First-principles data

GaAs, W in an interstitial position, net spin 2 μB at charge +2 and 1 μB at charge +1
functional: r²SCAN
mass-weighted displacement ΔQ between the charge states (+2/+1): 2.95 amu^½ Å
largest displacement of an atom between the charge states (+2/+1): 0.13 Å

HfO2 (Pca21), Sc on Hf's site, net spin 2 μB at charge +1 and 1 μB at charge 0
functional: HISS
remark: the same atoms are lower as another defect
mass-weighted displacement ΔQ between the charge states (+1/0): 3.44 amu^½ Å
largest displacement of an atom between the charge states (+1/0): 0.18 Å

carbon interstitial (C_i) in the vicinity of the Al2O3–4H-SiC(0001) interface, 1.1 Å into the amorphous Al2O3 from interface 1, the Si face, (0001), of 4H-SiC against Al2O3, bonded to 1 Al + 2 O at charge +2, bonded to 3 Al + 1 O at charge -2
functional: HSE
remark: one site in one model; includes a wider rearrangement of the stack; the defect moves or rebonds away from this site; not converged with the cell's size; its depth differs with its charge; this method missed its lab check; includes rebonding
mass-weighted displacement ΔQ between the charge states (0/-2): 19.8 amu^½ Å

alpha-Al2O3 (R-3c), La on Al's site next to a vacancy of O, net spin 0 μB at charge 0 and 1 μB at charge -1
functional: HISS
mass-weighted displacement ΔQ between the charge states (0/-1): 2.35 amu^½ Å
largest displacement of an atom between the charge states (0/-1): 0.16 Å

AlN, Pd on the Al site, net spin 1 μB at charge +2 and 2 μB at charge +1
functional: HISS
mass-weighted displacement ΔQ between the charge states (+2/+1): 1.00 amu^½ Å
largest displacement of an atom between the charge states (+2/+1): 0.11 Å

Si, complex of Sn on a lattice site and F in an interstitial position, net spin 1 μB at charge 0 and 0 μB at charge -1, in a metastable form at charge 0
functional: HISS
remark: one charge is never the lowest (negative U)
mass-weighted displacement ΔQ between the charge states (0/-1): 1.73 amu^½ Å
largest displacement of an atom between the charge states (0/-1): 0.13 Å

cubic Y2O3, Sn on the Y site, on the Y site with 6 O neighbours at a mean 2.28 Å, net spin 0 μB at charge +1 and 1 μB at charge 0
functional: r²SCAN
remark: one charge is never the lowest (negative U)
mass-weighted displacement ΔQ between the charge states (+1/0): 1.94 amu^½ Å
largest displacement of an atom between the charge states (+1/0): 0.17 Å

alpha-quartz SiO2 (P3_221, trigonal), complex of P on the Si site and a Si vacancy, net spin 1 μB at charge -2 and 0 μB at charge -3, in a metastable form at charge -2
functional: HSE
remark: one charge is never the lowest (negative U); an unsure charge correction
mass-weighted displacement ΔQ between the charge states (-2/-3): 3.46 amu^½ Å
largest displacement of an atom between the charge states (-2/-3): 0.30 Å

monoclinic ZrO2 (P2_1/c, monoclinic), Zr self-interstitial, net spin 1 μB at charge +3 and 0 μB at charge +2
functional: HISS
mass-weighted displacement ΔQ between the charge states (+3/+2): 2.15 amu^½ Å
largest displacement of an atom between the charge states (+3/+2): 0.15 Å

GaN, Ta in an interstitial position, net spin 1 μB at charge +2 and 0 μB at charge +1, in a metastable form at charge +1
functional: r²SCAN
remark: the same atoms are lower as another defect; one charge would lose its carrier to a band
mass-weighted displacement ΔQ between the charge states (+2/+1): 6.63 amu^½ Å
largest displacement of an atom between the charge states (+2/+1): 0.63 Å

zircon-type HfSiO4, Sc on the Hf site, net spin 1 μB at charge 0 and 0 μB at charge -1
functional: HSE
remark: the same atoms are lower as another defect
mass-weighted displacement ΔQ between the charge states (0/-1): 2.81 amu^½ Å
largest displacement of an atom between the charge states (0/-1): 0.28 Å

HfZrO4 (Pc, monoclinic), Rh on the Hf site, net spin 1 μB at charge -2 and 0 μB at charge -3, in a metastable form at charge -3
functional: DD-r²SCAN
mass-weighted displacement ΔQ between the charge states (-2/-3): 4.09 amu^½ Å
largest displacement of an atom between the charge states (-2/-3): 0.61 Å

interstitial-type B defect near the boundary of non-crystalline SiO2 on non-crystalline InGaZnO4, 0.6 Å into the amorphous SiO2 from interface 2, bonded to 3 O at charge +3, bonded to 3 O at charge +1
functional: HSE
remark: one site in one model; one charge is only metastable; includes a wider rearrangement of the stack; the defect moves or rebonds away from this site; not converged with the cell's size; an unsure charge correction; this method missed its lab check; includes rebonding
mass-weighted displacement ΔQ between the charge states (+3/+2): 30.3 amu^½ Å

O_i near the Al2O3/Al0.25Ga0.75N(0001) interface, 0.9 Å into the amorphous Al2O3 from interface 1, the Ga face, (0001), of Al0.25Ga0.75N against Al2O3, bonded to 3 Al at charge +1, bonded to 3 Al at charge -2
functional: HSE
remark: one site in one model; the defect moves or rebonds away from this site; this method missed its lab check; includes rebonding
mass-weighted displacement ΔQ between the charge states (0/-2): 10.4 amu^½ Å

4H-SiC, complex of Ge on the Si site and Si on the C site, on the hexagonal site of Si and the quasi-cubic site of C, net spin 1 μB at charge +1 and 0 μB at charge 0
functional: HISS
remark: the same atoms are lower as another defect
mass-weighted displacement ΔQ between the charge states (+1/0): 0.81 amu^½ Å
largest displacement of an atom between the charge states (+1/0): 0.06 Å

2H-WS2 (P6_3/mmc, hexagonal), W vacancy, net spin 2 μB at charge -2 and 1 μB at charge -3
functional: HSE
remark: the spin is unsure; an unsure charge correction
mass-weighted displacement ΔQ between the charge states (-2/-3): 1.43 amu^½ Å
largest displacement of an atom between the charge states (-2/-3): 0.06 Å

interstitial H near the HfO2/Si(001) interface, 0.1 Å into the amorphous HfO2 from interface 2, the lower (001) face of Si against HfO2, bonded to 2 Si at charge +1, bonded to 1 Si at charge -1
functional: HSE
remark: one site in one model; this method missed its lab check; includes rebonding
mass-weighted displacement ΔQ between the charge states (+1/-1): 12.7 amu^½ Å

InGaZnO4 (P2/m, monoclinic), complex of Mg on the Zn site and N on the O site, with its cations ordered, on the O site with 2 Ga + 2 Zn neighbours at a mean 1.99 Å, net spin 1 μB at charge +2 and 0 μB at charge +1, in a metastable form at charge +1
functional: r²SCAN
remark: one charge is never the lowest (negative U); the pair isn't bound at some charges
mass-weighted displacement ΔQ between the charge states (+2/+1): 2.84 amu^½ Å
largest displacement of an atom between the charge states (+2/+1): 0.20 Å

zinc-blende SiGe, complex of P on the Si site and a Ge vacancy, an ordered alloy, net spin 1 μB at charge 0 and 0 μB at charge -1
functional: r²SCAN
remark: the same atoms are lower as another defect
mass-weighted displacement ΔQ between the charge states (0/-1): 5.46 amu^½ Å
largest displacement of an atom between the charge states (0/-1): 0.55 Å

CdTe, Cr on the Cd site, net spin 4 μB at charge 0 and 5 μB at charge -1
functional: r²SCAN
mass-weighted displacement ΔQ between the charge states (0/-1): 4.97 amu^½ Å
largest displacement of an atom between the charge states (0/-1): 0.13 Å

H_i near the Si3N4/Al0.25Ga0.75N interface, both polar faces of Al0.25Ga0.75N, 2.0 Å into the Al0.25Ga0.75N from interface 2, the N face, (000-1), of Al0.25Ga0.75N against Si3N4, bonded to 1 N at charge +1, bonded to 3 Al at charge -1
functional: HSE
remark: one site in one model; this method missed its lab check; includes rebonding
mass-weighted displacement ΔQ between the charge states (+1/-1): 3.7 amu^½ Å

A-type La2O3, Sb on the La site, net spin 1 μB at charge +1 and 0 μB at charge 0
functional: DD-r²SCAN
remark: one charge is never the lowest (negative U)
mass-weighted displacement ΔQ between the charge states (+1/0): 2.70 amu^½ Å
largest displacement of an atom between the charge states (+1/0): 0.14 Å

rutile TiO2 (P4_2/mnm, tetragonal), Mn on the Ti site, net spin 4 μB at charge -1 and 5 μB at charge -2
functional: DD-r²SCAN
remark: depends on the cell's size
mass-weighted displacement ΔQ between the charge states (-1/-2): 2.30 amu^½ Å
largest displacement of an atom between the charge states (-1/-2): 0.17 Å

interstitial O near the interfaces of the ZrO2/SiO2 stack on Si(001), 0.2 Å into the amorphous SiO2 from interface 3, the second interface of SiO2 with ZrO2, bonded to 1 O + 2 Zr at charge 0, bonded to 2 Zr at charge -2
functional: HSE
remark: one site in one model; one charge is only metastable; the defect moves or rebonds away from this site; not converged with the cell's size; its depth differs with its charge; this method missed its lab check; includes rebonding
mass-weighted displacement ΔQ between the charge states (0/-2): 16.5 amu^½ Å

rutile GeO2 (P42/mnm), Zn on Ge's site, net spin 1 μB at charge -1 and 0 μB at charge -2
functional: DD-r²SCAN
mass-weighted displacement ΔQ between the charge states (-1/-2): 0.97 amu^½ Å
largest displacement of an atom between the charge states (-1/-2): 0.06 Å

zinc-blende BN, C on the N site, net spin 1 μB at charge 0 and 0 μB at charge -1
functional: r²SCAN
mass-weighted displacement ΔQ between the charge states (0/-1): 0.49 amu^½ Å
largest displacement of an atom between the charge states (0/-1): 0.08 Å

tetragonal SrTiO3 (I4/mcm, tetragonal), Os on the Ti site, net spin 2 μB at charge 0 and 1 μB at charge -1
functional: HSE
remark: depends on the cell's size; may include a distortion of the host itself
mass-weighted displacement ΔQ between the charge states (0/-1): 1.47 amu^½ Å
largest displacement of an atom between the charge states (0/-1): 0.08 Å

zinc-blende ZnS (F-43m, cubic), vanadium on the Zn site, net spin 2 μB at charge +1 and 3 μB at charge 0
functional: HSE
mass-weighted displacement ΔQ between the charge states (+1/0): 2.45 amu^½ Å
largest displacement of an atom between the charge states (+1/0): 0.23 Å

cubic Sc2O3, Al on the Sc site, on the Sc site with 6 O neighbours at a mean 2.12 Å, net spin 0 μB at charge 0 and 1 μB at charge -1
functional: DD-r²SCAN
mass-weighted displacement ΔQ between the charge states (0/-1): 2.10 amu^½ Å
largest displacement of an atom between the charge states (0/-1): 0.15 Å

beta-Ga2O3 (C2/m, monoclinic), Se on the O site, on the O site with 3 Ga neighbours at a mean 1.91 Å, net spin 1 μB at charge +1 and 0 μB at charge 0
functional: DD-r²SCAN
remark: one charge is never the lowest (negative U)
mass-weighted displacement ΔQ between the charge states (+1/0): 3.26 amu^½ Å
largest displacement of an atom between the charge states (+1/0): 0.24 Å

beta-Si3N4 (P63/m), C on Si's site next to C on Si's site, net spin 0 μB at charge -2 and 1 μB at charge -3, in a metastable form at charge -2
functional: HISS
remark: it has rearranged away from the named sites; one charge is never the lowest (negative U)
mass-weighted displacement ΔQ between the charge states (-2/-3): 3.80 amu^½ Å
largest displacement of an atom between the charge states (-2/-3): 0.79 Å

ceria (CeO2) (Fm-3m, cubic), Sc on the Ce site, net spin 3 μB at charge +2 and 2 μB at charge +1
functional: HISS
remark: the same atoms are lower as another defect
mass-weighted displacement ΔQ between the charge states (+2/+1): 3.77 amu^½ Å
largest displacement of an atom between the charge states (+2/+1): 0.26 Å